Relaxed structures from a DFT study of Be on Al's site next to Ca on Al's site in AlN (P63mc)

They can include metastable forms and reference structures, such as a clean host or a free molecule. Learned potentials proposed many of the starting structures, and made any amorphous part.

A periodic cell (Al148BeCaN150), relaxed in DD-r2SCAN (23.6% exact exchange):
300
Lattice="15.468 0 0 -7.734 13.3956 0 0 0 14.8518" pbc="T T T"
Al -0.002 1.791 0
Al 3.095 1.791 0
Al 9.282 1.776 0
Al -1.549 4.466 0.001
Al 1.546 4.469 0
Al 4.64 4.468 0.007
Al 7.74 4.461 0.016
Al -3.099 7.146 0.001
Al -0.005 7.145 0.004
Al 3.089 7.143 0.01
Al 9.29 7.155 0.015
Al -1.549 9.824 0.006
Al 1.545 9.821 0.001
Al 4.639 9.828 0.01
Al 7.73 9.839 0.005
Al -6.187 12.513 0.001
Al -3.093 12.51 0.001
Al -0.002 12.499 0.001
Al 3.093 12.498 0
Al 6.185 12.508 -0.001
N -0.001 1.79 1.891
N 3.096 1.789 1.891
N 6.189 1.785 1.887
N 9.282 1.776 1.887
N 12.376 1.785 1.887
N -1.547 4.468 1.892
N 1.546 4.466 1.891
N 4.644 4.464 1.901
N 7.738 4.457 1.901
N 10.831 4.461 1.884
N -3.091 7.147 1.889
N -0.004 7.143 1.895
N 3.091 7.143 1.903
N 6.19 7.145 1.875
N 9.29 7.15 1.905
N -4.63 9.834 1.884
N -1.549 9.822 1.897
N 1.542 9.82 1.891
N 4.639 9.823 1.903
N 7.732 9.834 1.894
N -6.185 12.509 1.892
N -3.091 12.507 1.892
N -0.002 12.498 1.891
N 3.092 12.497 1.889
N 6.186 12.508 1.889
Al 1.548 0.898 2.474
Al 4.642 0.896 2.476
Al 7.732 0.887 2.471
Al 10.832 0.885 2.47
Al 13.923 0.893 2.476
Al 0.002 3.574 2.476
Al 3.094 3.575 2.475
Al 6.187 3.567 2.474
Al 9.286 3.561 2.464
Al 12.378 3.567 2.47
Al 10.836 6.247 2.464
Al -1.549 6.252 2.481
Al 1.546 6.251 2.479
Al 4.651 6.258 2.475
Al 7.727 6.254 2.46
Al -3.097 8.931 2.48
Al -0.001 8.929 2.479
Al 3.092 8.931 2.476
Al 6.191 8.923 2.474
Al 9.284 8.95 2.454
Al -4.638 11.617 2.475
Al -1.549 11.609 2.477
Al 1.546 11.605 2.474
Al 4.643 11.609 2.474
Al 7.734 11.617 2.474
N 9.29 3.552 4.349
N 10.839 6.238 4.347
N 9.289 8.958 4.328
N 1.549 0.899 4.364
N 4.644 0.896 4.367
N 7.731 0.883 4.361
N 10.835 0.881 4.358
N 13.924 0.893 4.367
N 0.002 3.575 4.368
N 3.094 3.575 4.364
N 6.192 3.564 4.36
N 12.381 3.564 4.359
N 7.737 6.246 4.362
N -1.553 6.252 4.378
N 1.545 6.25 4.369
N 4.659 6.257 4.383
N -3.099 8.924 4.378
N -0.003 8.927 4.371
N 3.091 8.93 4.361
N 6.197 8.916 4.381
N -4.637 11.616 4.366
N -1.55 11.605 4.369
N 1.546 11.603 4.364
N 4.646 11.607 4.362
N 7.736 11.619 4.362
Al 3.096 1.79 4.949
Al 9.285 1.764 4.934
Al 12.376 1.778 4.947
Al 7.745 4.447 4.915
Al 10.83 4.449 4.923
Al -1.546 4.46 4.949
Al 4.646 4.461 4.943
Al 3.096 7.146 4.945
Al 9.295 7.173 4.861
Al 4.642 9.819 4.941
Al 7.746 9.832 4.943
Al -6.186 12.509 4.949
Al 0 12.494 4.948
Al 3.097 12.49 4.947
Al 0.002 1.787 4.951
Al 6.191 1.783 4.952
Al 1.55 4.466 4.954
Al -3.103 7.138 4.956
Al 0 7.142 4.955
Al 6.207 7.138 4.992
Al -4.646 9.833 4.953
Al -1.55 9.82 4.952
Al 1.548 9.818 4.953
Al -3.094 12.507 4.952
Al 6.189 12.501 4.953
N 9.321 7.206 6.71
N 9.286 1.744 6.818
N 0 1.791 6.842
N 3.098 1.789 6.838
N 6.198 1.791 6.848
N 12.372 1.782 6.841
N 4.653 4.449 6.823
N 7.771 4.437 6.807
N 10.821 4.445 6.811
N -1.552 4.463 6.843
N 1.55 4.467 6.845
N -0.016 7.138 6.849
N 3.092 7.147 6.825
N -4.644 9.836 6.847
N -1.558 9.814 6.846
N 1.541 9.813 6.844
N 4.636 9.818 6.82
N 7.76 9.841 6.822
N -6.182 12.516 6.837
N -3.091 12.51 6.844
N -0.003 12.488 6.838
N 3.094 12.484 6.835
N 6.187 12.502 6.844
N -3.13 7.126 6.878
N 6.263 7.112 6.954
Al 7.907 6.221 7.303
Al 10.751 6.236 7.342
Al 1.55 0.901 7.426
Al 4.644 0.903 7.425
Al 7.735 0.876 7.421
Al 10.833 0.867 7.42
Al 13.923 0.892 7.426
Al 9.298 3.513 7.402
Al 0.001 3.574 7.426
Al 3.102 3.573 7.428
Al 6.207 3.588 7.411
Al 12.367 3.568 7.412
Al -1.564 6.245 7.416
Al 4.62 6.229 7.439
Al 1.548 6.254 7.43
Al -3.113 8.934 7.415
Al -0.005 8.927 7.426
Al 3.1 8.925 7.428
Al 6.205 8.983 7.433
Al -4.643 11.622 7.428
Al -1.553 11.606 7.421
Al 1.547 11.598 7.426
Al 4.643 11.598 7.431
Al 7.743 11.619 7.43
Al 9.281 8.931 7.45
N 8.598 6.073 9.181
N 10.233 6.095 9.197
N 1.55 0.911 9.316
N 4.653 0.915 9.318
N 7.723 0.866 9.314
N 10.841 0.859 9.312
N 13.918 0.91 9.316
N 9.319 3.405 9.287
N 3.084 3.548 9.317
N -0.016 3.585 9.318
N 6.251 3.646 9.314
N 12.346 3.597 9.309
N 4.491 6.161 9.265
N -1.614 6.255 9.318
N 1.501 6.255 9.318
N -3.12 8.945 9.314
N -0.021 8.928 9.32
N 3.089 8.93 9.318
N 9.27 8.914 9.348
N 6.203 9.148 9.258
N -4.638 11.625 9.321
N -1.559 11.608 9.313
N 1.537 11.601 9.319
N 4.627 11.632 9.318
N 7.758 11.665 9.317
Ca 6.488 7.035 9.768
Al 9.29 1.688 9.912
Al -0.001 1.794 9.9
Al 3.093 1.787 9.907
Al 6.204 1.81 9.895
Al 12.365 1.783 9.894
Al 7.899 4.367 9.91
Al 10.754 4.384 9.902
Al -1.566 4.458 9.906
Al 1.547 4.468 9.898
Al 4.618 4.465 9.902
Al -0.013 7.147 9.905
Al 3.086 7.132 9.9
Al -4.68 9.839 9.911
Al -1.55 9.843 9.903
Al 1.547 9.813 9.902
Al 4.649 9.839 9.901
Al 7.743 9.88 9.906
Al -6.18 12.531 9.907
Al -3.093 12.518 9.902
Al -0.01 12.486 9.903
Al 3.093 12.484 9.906
Al 6.184 12.509 9.896
Al -3.008 7.255 9.961
Be 9.34 7.344 10.057
N -0.002 1.794 11.791
N 3.095 1.792 11.797
N 6.197 1.802 11.785
N 9.281 1.77 11.8
N 12.366 1.792 11.786
N -1.557 4.468 11.791
N 1.544 4.468 11.792
N 4.643 4.465 11.795
N 7.761 4.481 11.778
N 10.817 4.468 11.779
N -3.121 7.144 11.781
N -0.022 7.142 11.792
N 3.085 7.144 11.799
N 9.277 7.183 11.772
N -4.643 9.843 11.8
N -1.56 9.821 11.791
N 1.538 9.818 11.795
N 4.635 9.827 11.8
N 7.73 9.849 11.805
N -6.185 12.52 11.798
N -3.09 12.515 11.792
N -0.006 12.497 11.793
N 3.087 12.497 11.798
N 6.182 12.513 11.791
N 6.209 7.14 11.999
Al 1.547 0.905 12.381
Al 4.645 0.907 12.374
Al 7.729 0.887 12.38
Al 10.831 0.882 12.383
Al 13.919 0.898 12.372
Al 0 3.576 12.376
Al 3.097 3.58 12.379
Al 6.194 3.592 12.371
Al 9.284 3.558 12.392
Al 12.367 3.573 12.375
Al -1.554 6.243 12.387
Al 1.544 6.255 12.377
Al 4.648 6.261 12.394
Al 7.766 6.273 12.431
Al 10.78 6.262 12.361
Al -0.007 8.93 12.38
Al 3.097 8.927 12.378
Al 6.187 8.934 12.398
Al 9.267 8.945 12.376
Al -3.113 8.952 12.391
Al -4.642 11.628 12.379
Al -1.553 11.612 12.38
Al 1.543 11.603 12.379
Al 4.641 11.606 12.378
Al 7.731 11.625 12.38
N 1.547 0.903 14.271
N 4.644 0.9 14.265
N 7.731 0.889 14.268
N 10.83 0.89 14.27
N 13.92 0.9 14.264
N -0.004 3.578 14.266
N 3.092 3.575 14.271
N 6.195 3.579 14.266
N 9.284 3.564 14.272
N 12.372 3.574 14.263
N 4.619 6.242 14.295
N 7.767 6.238 14.313
N -1.556 6.254 14.266
N 1.536 6.255 14.27
N 10.828 6.253 14.258
N -3.096 8.93 14.268
N -0.007 8.93 14.269
N 3.091 8.931 14.275
N 9.28 8.94 14.278
N 6.187 8.959 14.297
N -4.638 11.621 14.269
N -1.551 11.607 14.269
N 1.543 11.607 14.269
N 4.639 11.614 14.271
N 7.736 11.626 14.272
Al 6.189 1.791 14.849
Al 10.828 4.467 14.848
Al 6.187 7.149 14.809
Al -4.642 9.835 14.85
Al 12.374 1.786 14.85

A periodic cell (Al148BeCaN150, charge -1, net moment 1 μB), relaxed in DD-r2SCAN (23.6% exact exchange):
300
Lattice="15.468 0 0 -7.734 13.3956 0 0 0 14.8518" pbc="T T T"
Al -0.009 1.787 0.002
Al 3.092 1.785 0.001
Al -1.551 4.457 0.001
Al 1.54 4.462 0.002
Al 4.63 4.476 0.006
Al 10.839 4.475 0.006
Al -3.1 7.131 0.007
Al -0.003 7.147 0
Al 3.105 7.119 0.005
Al 9.28 7.146 0
Al 6.186 7.15 -0.001
Al 1.612 9.731 0.025
Al -1.589 9.806 0.001
Al 7.728 9.829 0
Al -6.212 12.507 0.005
Be 3.21 12.526 0.049
Al 6.159 12.508 0.002
N 3.087 12.498 1.848
N -0.002 1.789 1.893
N 3.09 1.787 1.895
N 6.182 1.794 1.899
N 9.275 1.796 1.897
N 12.372 1.787 1.893
N -1.547 4.466 1.893
N 1.543 4.466 1.894
N 4.633 4.47 1.898
N 7.732 4.469 1.892
N 10.83 4.471 1.898
N -3.095 7.141 1.898
N -0.001 7.149 1.893
N 3.092 7.142 1.896
N 6.185 7.146 1.892
N 9.28 7.146 1.893
N -4.643 9.824 1.893
N -1.553 9.819 1.899
N 1.548 9.822 1.896
N 4.637 9.82 1.892
N 7.732 9.825 1.892
N -6.196 12.505 1.897
N -3.101 12.502 1.9
N 6.186 12.505 1.894
N 0.007 12.499 2.143
Al 10.817 0.868 2.439
Al 4.615 11.624 2.443
Al 1.543 0.894 2.475
Al 4.643 0.891 2.476
Al 7.733 0.902 2.514
Al 13.914 0.893 2.47
Al -0.003 3.572 2.476
Al 3.091 3.572 2.477
Al 6.185 3.574 2.477
Al 9.281 3.572 2.474
Al 12.371 3.567 2.472
Al -1.548 6.251 2.476
Al 1.544 6.252 2.477
Al 4.641 6.252 2.48
Al 7.733 6.252 2.473
Al 10.826 6.252 2.48
Al -3.097 8.93 2.48
Al -0.006 8.939 2.482
Al 3.099 8.93 2.484
Al 6.184 8.934 2.471
Al 9.278 8.933 2.473
Al -4.645 11.612 2.476
Al -1.551 11.61 2.512
Al 1.579 11.62 2.523
Al 7.725 11.612 2.474
N 1.544 0.895 4.368
N 4.639 0.894 4.374
N 7.731 0.926 4.407
N 10.825 0.891 4.359
N 13.922 0.895 4.363
N -0.001 3.573 4.368
N 3.091 3.574 4.369
N 6.183 3.58 4.371
N 9.283 3.581 4.369
N 12.375 3.575 4.365
N -1.547 6.251 4.368
N 1.545 6.25 4.368
N 4.64 6.253 4.37
N 7.733 6.254 4.366
N 10.826 6.254 4.371
N -3.098 8.926 4.373
N 0 8.931 4.376
N 3.095 8.924 4.372
N 6.188 8.93 4.364
N 9.279 8.931 4.366
N -4.649 11.61 4.371
N -1.577 11.593 4.408
N 1.577 11.591 4.413
N 4.643 11.61 4.356
N 7.733 11.609 4.366
Al -0.003 1.786 4.949
Al 3.091 1.786 4.949
Al 12.37 1.784 4.936
Al 7.734 4.467 4.949
Al 10.828 4.467 4.949
Al 6.188 7.146 4.95
Al 4.642 9.828 4.941
Al 7.733 9.824 4.948
Al -6.192 12.503 4.949
Al 0 12.503 4.901
Al 6.185 12.503 4.938
Al 6.183 1.794 4.964
Al 9.286 1.793 4.953
Al -1.549 4.464 4.95
Al 1.544 4.464 4.952
Al 4.638 4.467 4.951
Al -3.095 7.143 4.952
Al -0.001 7.144 4.951
Al 3.094 7.141 4.952
Al 9.279 7.146 4.95
Al -4.643 9.824 4.95
Al -1.554 9.819 4.966
Al 1.552 9.817 4.968
Al -3.103 12.502 4.963
Al 3.105 12.505 4.956
N -0.001 1.787 6.841
N 3.089 1.788 6.84
N 9.285 1.792 6.846
N 12.379 1.79 6.829
N -1.547 4.465 6.842
N 1.545 4.465 6.842
N 4.638 4.466 6.841
N 7.734 4.469 6.84
N 10.83 4.467 6.84
N -3.093 7.143 6.843
N 0 7.139 6.841
N 3.094 7.14 6.842
N 6.188 7.145 6.842
N 9.28 7.146 6.842
N -4.643 9.823 6.842
N 4.644 9.821 6.833
N 7.734 9.824 6.841
N -6.189 12.504 6.841
N 0.001 12.503 6.825
N 3.101 12.505 6.849
N 6.191 12.505 6.832
N 6.183 1.79 6.854
N -1.548 9.818 6.856
N 1.549 9.816 6.857
N -3.099 12.504 6.854
Al 1.545 0.894 7.425
Al 4.635 0.896 7.425
Al 7.737 0.887 7.418
Al 10.833 0.9 7.414
Al 13.919 0.893 7.421
Al -0.001 3.571 7.426
Al 3.093 3.572 7.426
Al 6.188 3.576 7.425
Al 9.281 3.575 7.424
Al 12.375 3.57 7.423
Al -1.548 6.249 7.427
Al 1.546 6.25 7.426
Al 4.642 6.25 7.425
Al 7.734 6.252 7.427
Al 10.827 6.251 7.426
Al -3.097 8.929 7.428
Al -0.001 8.924 7.425
Al 3.102 8.928 7.422
Al 6.188 8.931 7.425
Al 9.28 8.931 7.427
Al -4.644 11.609 7.427
Al -1.539 11.615 7.421
Al 1.542 11.615 7.415
Al 4.648 11.608 7.415
Al 7.733 11.611 7.423
N 1.545 0.894 9.316
N 4.634 0.897 9.309
N 7.737 0.887 9.322
N 10.836 0.902 9.293
N 13.92 0.893 9.313
N -0.001 3.572 9.317
N 3.093 3.573 9.316
N 6.189 3.579 9.311
N 9.281 3.578 9.311
N 12.375 3.571 9.315
N -1.547 6.25 9.318
N 1.547 6.249 9.317
N 4.644 6.25 9.314
N 7.735 6.252 9.318
N 10.827 6.252 9.315
N -3.098 8.929 9.315
N 0 8.921 9.309
N 3.106 8.924 9.309
N 6.19 8.93 9.316
N 9.281 8.931 9.318
N -4.645 11.607 9.314
N -1.539 11.614 9.325
N 1.547 11.61 9.321
N 4.654 11.604 9.297
N 7.734 11.61 9.314
Al -0.003 1.784 9.902
Al 3.092 1.786 9.904
Al 6.183 1.789 9.887
Al 9.294 1.788 9.892
Al 12.373 1.785 9.908
Al -1.549 4.463 9.904
Al 1.546 4.463 9.903
Al 4.642 4.464 9.901
Al 7.736 4.464 9.904
Al 10.829 4.465 9.901
Al -3.094 7.144 9.902
Al 0 7.141 9.904
Al 3.097 7.14 9.897
Al 6.189 7.145 9.903
Al 9.282 7.145 9.904
Al -4.64 9.825 9.905
Al -1.546 9.819 9.891
Al 1.552 9.81 9.872
Al 4.645 9.828 9.902
Al 7.735 9.825 9.903
Al -6.189 12.503 9.903
Al -3.098 12.507 9.891
Al 0.005 12.504 9.93
Al 3.114 12.513 9.862
Al 6.187 12.502 9.903
N 3.132 12.517 11.727
N -0.002 1.787 11.792
N 3.089 1.788 11.793
N 6.169 1.798 11.762
N 9.308 1.795 11.767
N 12.374 1.784 11.796
N -1.548 4.464 11.794
N 1.545 4.464 11.793
N 4.637 4.466 11.788
N 7.736 4.464 11.795
N 10.833 4.47 11.788
N -3.093 7.141 11.789
N 0.001 7.142 11.796
N 3.097 7.133 11.785
N 6.187 7.146 11.793
N 9.282 7.146 11.794
N -4.639 9.825 11.796
N -1.545 9.804 11.769
N 1.56 9.795 11.755
N 4.642 9.83 11.793
N 7.734 9.825 11.793
N -6.193 12.504 11.791
N -3.107 12.512 11.769
N 6.189 12.504 11.79
N 0.025 12.495 11.869
Al 1.634 11.585 12.269
Al 1.544 0.893 12.379
Al 4.643 0.894 12.376
Al 10.828 0.873 12.411
Al 13.918 0.892 12.381
Al 7.739 0.958 12.368
Al -0.002 3.57 12.378
Al 3.093 3.572 12.379
Al 6.184 3.574 12.382
Al 9.29 3.572 12.382
Al 12.371 3.566 12.382
Al -1.549 6.249 12.378
Al 1.548 6.249 12.377
Al 4.644 6.247 12.377
Al 7.735 6.251 12.381
Al 10.829 6.25 12.379
Al -3.093 8.926 12.381
Al 0.004 8.935 12.367
Al 3.107 8.916 12.366
Al 6.186 8.936 12.382
Al 9.28 8.933 12.381
Al -4.645 11.615 12.383
Al -1.587 11.586 12.377
Al 4.636 11.625 12.405
Al 7.729 11.613 12.382
N 1.998 11.437 14.148
N 7.733 1.161 14.186
N -1.737 11.497 14.202
N 10.814 0.838 14.291
N 1.539 0.898 14.27
N 4.638 0.897 14.269
N 13.92 0.897 14.269
N -0.002 3.573 14.268
N 3.086 3.576 14.271
N 6.161 3.619 14.269
N 9.308 3.618 14.268
N 12.374 3.564 14.273
N -1.546 6.249 14.271
N 1.545 6.25 14.27
N 4.642 6.251 14.266
N 7.733 6.26 14.269
N 10.828 6.254 14.269
N -3.118 8.891 14.269
N 0.013 8.95 14.269
N 3.13 8.88 14.256
N 6.184 8.936 14.27
N 9.273 8.931 14.27
N -4.689 11.613 14.271
N 4.624 11.628 14.281
N 7.715 11.614 14.27
Al 6.184 1.83 14.849
Al 9.303 1.822 14.845
Al 12.345 1.754 14.849
Al 7.735 4.467 14.847
Al -4.646 9.826 14.848
Al 4.635 9.851 14.85
Al -3.122 12.489 14.85
Ca 0.166 12.469 14.769

A periodic cell (Al148BeCaN150, charge -2), relaxed in DD-r2SCAN (23.6% exact exchange):
300
Lattice="15.468 0 0 -7.734 13.3956 0 0 0 14.8518" pbc="T T T"
Al -0.006 1.786 0.001
Al 3.092 1.785 -0.001
Al -1.554 4.459 0
Al 1.545 4.466 0.004
Al 4.64 4.466 -0.001
Al 7.737 4.457 0.004
Al 10.828 4.454 -0.001
Al -3.094 7.144 0.002
Al 3.09 7.148 0.001
Al 6.186 7.148 0.001
Al 9.28 7.144 0.001
Al 0.002 7.153 0
Al -4.641 9.823 0.001
Al -1.538 9.827 -0.001
Al 7.72 9.831 0
Al -6.191 12.501 0.001
Al -3.086 12.503 0.004
Al 4.625 9.823 0.077
Be 3.096 12.5 0.125
Al 6.179 12.515 0.077
N 0.008 1.798 1.895
N 3.094 1.787 1.892
N 6.182 1.788 1.89
N 9.27 1.798 1.892
N 12.378 1.789 1.896
N -1.548 4.468 1.892
N 1.547 4.465 1.895
N 4.639 4.463 1.892
N 7.731 4.465 1.894
N 10.827 4.469 1.891
N -3.095 7.145 1.893
N -0.004 7.143 1.893
N 3.086 7.13 1.895
N 6.192 7.133 1.895
N 9.282 7.144 1.893
N -4.64 9.822 1.893
N -1.551 9.822 1.892
N 1.546 9.818 1.896
N 7.734 9.823 1.899
N -6.175 12.503 1.895
N -3.095 12.504 1.894
N -0.016 12.505 1.892
N 3.038 12.534 1.908
N 4.638 9.753 1.956
N 6.247 12.539 1.956
Al 4.615 11.624 2.287
Al 1.546 0.894 2.473
Al 4.641 0.894 2.474
Al 7.736 0.891 2.465
Al 10.818 0.882 2.455
Al 13.926 0.909 2.492
Al -0.001 3.576 2.475
Al 3.093 3.572 2.475
Al 6.186 3.571 2.474
Al 9.279 3.57 2.469
Al 12.372 3.567 2.467
Al 1.543 6.249 2.475
Al 7.735 6.247 2.475
Al 10.827 6.25 2.475
Al -1.548 6.252 2.474
Al 4.639 6.251 2.473
Al -3.093 8.931 2.475
Al 0.003 8.934 2.467
Al 3.082 8.918 2.492
Al 6.191 8.918 2.495
Al 9.279 8.931 2.473
Al -4.637 11.61 2.475
Al -1.546 11.611 2.469
Al 1.551 11.622 2.455
Al 7.746 11.611 2.495
N 4.639 11.609 4.302
N 1.548 0.895 4.365
N 4.638 0.894 4.366
N 7.727 0.896 4.358
N 10.824 0.907 4.362
N 13.924 0.908 4.379
N -0.001 3.577 4.367
N 3.092 3.572 4.367
N 6.184 3.573 4.366
N 9.278 3.578 4.362
N 12.373 3.582 4.36
N 1.542 6.249 4.367
N 4.639 6.248 4.365
N 7.735 6.25 4.367
N -1.55 6.252 4.367
N 10.827 6.253 4.367
N -3.096 8.929 4.367
N -0.009 8.926 4.36
N 3.082 8.92 4.379
N 6.197 8.921 4.381
N 9.285 8.927 4.365
N -4.639 11.609 4.367
N -1.554 11.608 4.362
N 1.533 11.605 4.362
N 7.746 11.604 4.381
Al 6.187 1.785 4.949
Al 9.279 1.786 4.936
Al 12.369 1.791 4.937
Al -1.55 4.466 4.949
Al 7.734 4.465 4.949
Al 10.826 4.465 4.947
Al -0.003 7.146 4.949
Al -1.548 9.824 4.947
Al 1.539 9.825 4.937
Al 4.637 9.844 4.912
Al -3.094 12.502 4.949
Al -0.001 12.503 4.936
Al 3.105 12.496 4.898
Al 6.167 12.494 4.912
Al 0.001 1.788 4.951
Al 3.092 1.786 4.952
Al 1.545 4.466 4.951
Al 4.639 4.465 4.952
Al -3.095 7.145 4.951
Al 3.091 7.142 4.951
Al 6.186 7.141 4.952
Al 9.28 7.144 4.95
Al -4.641 9.823 4.95
Al 7.738 9.821 4.951
Al -6.186 12.504 4.952
N 0.006 1.791 6.837
N 3.093 1.787 6.843
N 6.183 1.788 6.841
N 9.27 1.792 6.824
N 12.373 1.797 6.821
N -1.549 4.468 6.84
N 1.546 4.465 6.841
N 4.638 4.464 6.843
N 7.731 4.466 6.839
N 10.825 4.468 6.838
N -3.096 7.145 6.842
N -0.004 7.144 6.84
N 3.092 7.136 6.837
N 6.185 7.137 6.838
N 9.28 7.144 6.841
N -4.641 9.823 6.841
N -1.55 9.823 6.838
N 1.536 9.818 6.821
N 4.638 9.828 6.822
N 7.74 9.819 6.833
N -6.183 12.507 6.838
N -3.096 12.504 6.839
N -0.011 12.508 6.824
N 3.094 12.502 6.813
N 6.181 12.501 6.822
Al 1.544 0.893 7.429
Al 4.639 0.893 7.427
Al 7.735 0.892 7.422
Al 10.825 0.897 7.391
Al 13.915 0.895 7.403
Al -0.003 3.573 7.426
Al 3.091 3.573 7.428
Al 6.186 3.572 7.427
Al 9.279 3.57 7.423
Al 12.372 3.57 7.426
Al -1.548 6.251 7.428
Al 1.544 6.253 7.426
Al 4.638 6.253 7.429
Al 7.732 6.251 7.427
Al 10.825 6.25 7.428
Al -3.095 8.932 7.428
Al 0 8.933 7.426
Al 3.088 8.934 7.403
Al 6.185 8.933 7.407
Al 9.278 8.931 7.43
Al -4.642 11.611 7.427
Al -1.546 11.612 7.423
Al 1.541 11.609 7.391
Al 4.635 11.612 7.431
Al 7.73 11.61 7.407
N 1.545 0.894 9.319
N 4.638 0.893 9.317
N 7.732 0.893 9.313
N 10.822 0.923 9.263
N 13.919 0.915 9.281
N -0.002 3.579 9.313
N 3.091 3.573 9.318
N 6.185 3.573 9.317
N 9.277 3.578 9.31
N 12.372 3.577 9.316
N 1.54 6.249 9.313
N 7.736 6.25 9.314
N -1.55 6.252 9.318
N 4.638 6.252 9.319
N 10.826 6.252 9.318
N -3.096 8.93 9.318
N -0.006 8.929 9.316
N 3.073 8.921 9.282
N 6.2 8.921 9.285
N 9.283 8.929 9.319
N -4.639 11.608 9.314
N -1.554 11.609 9.31
N 1.518 11.598 9.263
N 4.633 11.613 9.339
N 7.748 11.602 9.285
Al -0.008 1.789 9.902
Al 3.091 1.786 9.906
Al 6.189 1.785 9.904
Al 9.284 1.786 9.907
Al 12.366 1.778 9.895
Al -1.551 4.464 9.904
Al 1.543 4.467 9.904
Al 4.639 4.467 9.906
Al 7.735 4.466 9.904
Al 10.824 4.463 9.904
Al -3.096 7.145 9.903
Al -0.002 7.148 9.904
Al 3.087 7.149 9.902
Al 6.188 7.148 9.905
Al 9.278 7.145 9.905
Al -4.643 9.825 9.904
Al -1.547 9.827 9.904
Al 1.549 9.834 9.895
Al 4.635 9.791 9.894
Al 7.725 9.828 9.896
Al -6.191 12.499 9.905
Al -3.094 12.501 9.904
Al 0.001 12.499 9.906
Al 3.043 12.531 9.869
Al 6.212 12.523 9.894
N 4.635 9.571 11.709
N 6.403 12.632 11.709
N 2.82 12.66 11.661
N 0.027 1.834 11.789
N 3.097 1.79 11.794
N 6.177 1.791 11.792
N 9.245 1.839 11.79
N 12.367 1.781 11.789
N -1.552 4.47 11.796
N 1.545 4.466 11.793
N 4.638 4.46 11.794
N 7.731 4.468 11.794
N 10.827 4.471 11.795
N -3.096 7.145 11.794
N -0.007 7.146 11.796
N 3.065 7.097 11.789
N 6.21 7.1 11.793
N 9.285 7.144 11.796
N -4.638 9.82 11.796
N -1.552 9.821 11.795
N 1.547 9.832 11.789
N 7.732 9.824 11.792
N -6.138 12.504 11.793
N -3.098 12.503 11.794
N -0.064 12.506 11.79
Al 1.546 0.895 12.372
Al 4.64 0.892 12.377
Al 7.73 0.895 12.374
Al 10.771 0.907 12.402
Al 13.956 0.92 12.369
Al 0.002 3.588 12.382
Al 3.091 3.573 12.377
Al 6.187 3.572 12.377
Al 9.273 3.585 12.388
Al 12.369 3.56 12.38
Al 1.533 6.241 12.382
Al 7.742 6.241 12.384
Al -1.551 6.253 12.38
Al 4.638 6.251 12.372
Al 10.829 6.251 12.38
Al -3.093 8.928 12.38
Al 0.008 8.94 12.38
Al 3.088 8.886 12.369
Al 6.181 8.891 12.371
Al 9.274 8.934 12.378
Al -4.628 11.607 12.383
Al -1.563 11.609 12.388
Al 7.764 11.634 12.371
Al 1.506 11.651 12.402
Ca 4.573 11.648 12.478
N 10.827 0.847 14.283
N 1.547 0.895 14.269
N 4.639 0.893 14.269
N 7.73 0.895 14.266
N 13.929 0.895 14.269
N 0 3.578 14.273
N 3.091 3.573 14.27
N 6.186 3.572 14.27
N 9.281 3.568 14.277
N 12.373 3.562 14.272
N 1.541 6.247 14.273
N 4.639 6.249 14.269
N 7.737 6.247 14.275
N 10.828 6.25 14.271
N -1.548 6.252 14.271
N -3.092 8.93 14.271
N 0.008 8.936 14.272
N 3.095 8.921 14.269
N 6.18 8.93 14.275
N 9.278 8.931 14.272
N -4.636 11.608 14.275
N -1.544 11.611 14.277
N 1.586 11.632 14.283
N 7.73 11.615 14.275
N 4.599 11.633 14.711
Al 9.307 1.748 14.847
Al 12.35 1.741 14.845
Al 6.193 1.782 14.849
Al 1.574 9.866 14.845
Al 0.046 12.498 14.847
